GGA-PBEsol gives substitutional Mo on Al sites at the θ-CuAl2 (112)[1-10] symmetric tilt boundary (1.21 at/nm² of solute) (remark: not checked against measurements; may include another fault beside the boundary; a lower structure may exist) a segregation energy at the most favorable site relative to the corresponding bulk CuAl2 site, negative if segregating of -0.76 eV.